With rev-vdW-DF2, we obtain for Fe2S2ClI [Pmm2, orthorhombic] a net spin moment of 0.3 Bohr magnetons per atom.